DFT results

Ir(001)/Pca2_1-Hf₀.₅Zr₀.₅O₂(001)/Ir(001) junction in short circuit, 8 cation planes thick, ordered alloy, fcc Ir strained to fit the film, abrupt single-domain model, polarization counted from cubic fluorite
functional: r2SCAN+rVV10
remark: this method missed its lab check; the electrode is strained by up to 7.4%; an electrode reconstructed; includes any change in the interface's bonding
change in the electron barrier on polarization switching (pointing away from the electrode minus toward it): -0.83 eV
effective screening length: -0.057 Å

ferroelectric o-phase (Pca21) Hf₀.₅Zr₀.₅O₂ (001) layer between two grounded W (110) contacts, 8 cation planes thick, ordered alloy, bcc W strained to fit the film, abrupt single-domain model, polarization counted from cubic fluorite, with 1/6 O added for each outermost cation at its top interface, at the top electrode
functional: TASK on r2SCAN+rVV10 geometries
remark: the same calculation in r2SCAN+rVV10 missed its lab check; includes any change in the interface's bonding
change in the electron barrier on polarization switching (pointing away from the electrode minus toward it): -0.45 eV

Pt(111)/Pca2_1-Hf₀.₅Zr₀.₅O₂(111)/Pt(111) junction in short circuit, 6 cation planes thick, ordered alloy, fcc Pt strained to fit the film, abrupt single-domain model, polarization counted from cubic fluorite, with W in place of all the outermost cations and 1 O added for each outermost cation at its top interface, at the top electrode
functional: r2SCAN+rVV10
remark: this method missed its lab check; an electrode reconstructed; sensitive to spin; includes any change in the interface's bonding
change in the electron barrier on polarization switching (pointing away from the electrode minus toward it): 0.40 eV
effective screening length: 0.064 Å

a shorted capacitor of tetragonal (P4mm) PbTiO3 (001) between Ir(001) electrodes, 16 cation planes thick, ending in TiO2 below and PbO above, fcc Ir strained to fit the film, abrupt single-domain model, at the bottom electrode
functional: PBEsol on r2SCAN+rVV10 geometries
remark: the same calculation in r2SCAN+rVV10 missed its lab check; carriers spilled into the film in r2SCAN+rVV10, so barriers and fields reflect a pinned band edge, not the interface; includes any change in the interface's bonding
change in the electron barrier on polarization switching (pointing away from the electrode minus toward it): 1.00 eV

ferroelectric o-phase (Pca21) HfO₂ (001) layer between two grounded Mo (110) contacts, 8 cation planes thick, bcc Mo strained to fit the film, abrupt single-domain model, polarization counted from cubic fluorite, with 1/2 N added for each outermost cation at its top interface, at the top electrode
functional: PBEsol with a finer k-mesh on r2SCAN+rVV10 geometries
remark: the same calculation in r2SCAN+rVV10 missed its lab check; includes any change in the interface's bonding
change in the electron barrier on polarization switching (pointing away from the electrode minus toward it): 0.06 eV

shorted MIM structure with iridium-terminated IrAl(001) plates and a (001)-oriented P4mm PbZr₀.₅Ti₀.₅O₃ insulator, 16 cation planes thick, ending in (Zr,Ti)O2 below and PbO above, ordered alloy, CsCl-type IrAl strained to fit the film, abrupt single-domain model, at the top electrode
functional: RPBE on r2SCAN+rVV10 geometries
remark: the same calculation in r2SCAN+rVV10 missed its lab check; the electrode is strained by up to 5.7%; sensitive to the k-mesh; carriers spilled into the film in r2SCAN+rVV10, so barriers and fields reflect a pinned band edge, not the interface; includes any change in the interface's bonding
change in the electron barrier on polarization switching (pointing away from the electrode minus toward it): 0.17 eV

WZ Al₀.₆₇Sc₀.₃₃N(0001) between (0001)-oriented cobalt plates with no voltage across them, 8 cation planes thick, ordered alloy with zigzag chains of the rarer cation, hcp Co strained to fit the film, abrupt single-domain model
functional: r2SCAN+rVV10
remark: this method missed its lab check; an electrode reconstructed; includes any change in the interface's bonding
change in the electron barrier on polarization switching (pointing away from the electrode minus toward it): -0.12 eV
effective screening length: -0.005 Å

a shorted capacitor of tetragonal (P4mm) PbZr0.5Ti0.5O3 (001) between TiC(001) electrodes, 16 cation planes thick, ending in (Zr,Ti)O2 below and PbO above, ordered alloy, rock-salt TiC strained to fit the film, abrupt single-domain model, at the top electrode
functional: r2SCAN+rVV10
remark: this method missed its lab check; the electrode is strained by up to 7.7%; carriers spilled into the film in r2SCAN+rVV10, so barriers and fields reflect a pinned band edge, not the interface; includes any change in the interface's bonding
change in the electron barrier on polarization switching (pointing away from the electrode minus toward it): 1.71 eV
effective screening length: 0.106 Å

a shorted capacitor of wurtzite Zn0.67Mg0.33O (0001) between Ti-ended TiC(111) electrodes, 8 cation planes thick, ordered alloy with zigzag chains of the rarer cation, rock-salt TiC strained to fit the film, single domain
functional: PBEsol with a finer k-mesh on r2SCAN+rVV10 geometries
remark: the same calculation in r2SCAN+rVV10 missed its lab check; the electrode is strained by up to 6.1%; an interface reacted; carriers spilled into the film in r2SCAN+rVV10, so barriers and fields reflect a pinned band edge, not the interface; includes any change in the interface's bonding
change in the electron barrier on polarization switching (pointing away from the electrode minus toward it): -0.94 eV

short-circuited VN(111)/Al₀.₈₆Sc₀.₁₄N(0001)/VN(111) capacitor with a wurtzite film and N-terminated electrodes, 8 cation planes thick, ordered alloy with zigzag chains of the rarer cation, rock-salt VN strained to fit the film, abrupt single-domain model
functional: r2SCAN+rVV10
remark: this method missed its lab check; an electrode reconstructed; includes any change in the interface's bonding
change in the electron barrier on polarization switching (pointing away from the electrode minus toward it): -0.18 eV
effective screening length: -0.006 Å

shorted capacitor of wurtzite Al0.67Sc0.33N (0001) on Mo(110) and under Ru(0001), 8 cation planes thick, ordered alloy with zigzag chains of the rarer cation, bcc Mo and hcp Ru strained to fit the film, abrupt single-domain model, at the top electrode
functional: RPBE on r2SCAN+rVV10 geometries
remark: the same calculation in r2SCAN+rVV10 missed its lab check; includes any change in the interface's bonding
change in the electron barrier on polarization switching (pointing away from the electrode minus toward it): -0.06 eV

short-circuited TiN(111)/Al₀.₆₇Sc₀.₃₃N(0001)/TiN(111) capacitor with a wurtzite film and Ti-terminated electrodes, 8 cation planes thick, ordered alloy with zigzag chains of the rarer cation, rock-salt TiN strained to fit the film, abrupt single-domain model, with Ru in place of the metal of the electrode's first plane at its top interface, at the top electrode
functional: r2SCAN+rVV10
remark: this method missed its lab check; the electrode is strained by up to 5.6%; an electrode reconstructed; includes any change in the interface's bonding
change in the electron barrier on polarization switching (pointing away from the electrode minus toward it): -0.07 eV
effective screening length: -0.003 Å

a shorted capacitor of polar (Pca21) Hf0.5Zr0.5O2 (001) between V-ended VN(111) electrodes, 8 cation planes thick, ordered alloy, rock-salt VN strained to fit the film, abrupt single-domain model, polarization counted from cubic fluorite
functional: spin-polarized r2SCAN+rVV10 on geometries relaxed without spin
remark: the same calculation in r2SCAN+rVV10 missed its lab check; includes any change in the interface's bonding
change in the electron barrier on polarization switching (pointing away from the electrode minus toward it): -0.50 eV

a shorted capacitor of polar (Pca21) Hf0.5Zr0.5O2 (001) between Ta-ended TaN(111) electrodes, 8 cation planes thick, ordered alloy, rock-salt TaN strained to fit the film, abrupt single-domain model, polarization counted from cubic fluorite, with 1/2 H added for each outermost cation at its top interface, at the top electrode
functional: PBEsol with a finer k-mesh on r2SCAN+rVV10 geometries
remark: the same calculation in r2SCAN+rVV10 missed its lab check; an electrode reconstructed; includes any change in the interface's bonding
change in the electron barrier on polarization switching (pointing away from the electrode minus toward it): -0.12 eV

ferroelectric o-phase (Pca21) Hf₀.₅Zr₀.₅O₂ (001) layer between two grounded Ti-terminated TiN (111) contacts, 8 cation planes thick, ordered alloy, rock-salt TiN strained to fit the film, abrupt single-domain model, polarization counted from cubic fluorite, with Nb in place of the metal of the electrode's first plane at its top interface, at the bottom electrode
functional: TASK on r2SCAN+rVV10 geometries
remark: the same calculation in r2SCAN+rVV10 missed its lab check; includes any change in the interface's bonding
change in the electron barrier on polarization switching (pointing away from the electrode minus toward it): 0.76 eV

(0001)-oriented WZ GaN between two shorted SrVO₃(001) electrodes terminated by VO₂ planes, 8 cation planes thick, cubic perovskite SrVO3 strained to fit the film, abrupt single-domain model
functional: LDA on r2SCAN+rVV10 geometries
remark: the same calculation in r2SCAN+rVV10 missed its lab check; an electrode reconstructed; sensitive to spin; a band edge is near the Fermi level in r2SCAN+rVV10, so carriers may spill into the film; includes any change in the interface's bonding
change in the electron barrier on polarization switching (pointing away from the electrode minus toward it): 1.47 eV